Calculated properties

Task: estimate the r2SCAN meta-GGA result for the complex formed by Mn replacing Ga and H at an interstitial site in wurtzite gallium nitride (space group P6₃mc) (spin state with total moment 3 μB for defect charge +2 and 4 μB for defect charge +1) (remark: the pair isn't bound at some charges; such energies were too low in their lab check).
Answer: E_em^vert (e⁻ capture, initial q = +2) 1.57 eV and vertical photoionization energy for hole emission from charge state +2 0.80 eV